monoclinic HfO2 [#14], complex of Si at the Hf position and W at the Hf position (Si(Hf)–W(Hf)), net spin 1 μB at charge -1 and 2 μB at charge -2, in a metastable form at charge -1
functional: DD-r2SCAN
remark: may be a broken-symmetry spin state
generalised configuration coordinate offset ΔQ between the -1 and -2 charge states: 3.67 amu^½ Å
maximum atomic displacement between charge states -1 and -2: 0.34 Å

p(2×2) buckled-dimer reconstruction of clean Si(100), band of the rock of CH3 bonded to Si (mixed with the antisymmetric Si-C stretch of CH3 bonded to Si; the 2nd highest in wavenumber of 3 such; 2 modes per cell) at the reacting site after the step SiMe3(NMe2) → SiMe3* + NMe2*, 1.2 nm² cell
functional: r2SCAN+rVV10
remark: not checked against measurements; the product may have lower forms
infrared intensity I⊥ (per cell, field perpendicular to the surface plane): 1.4 km/mol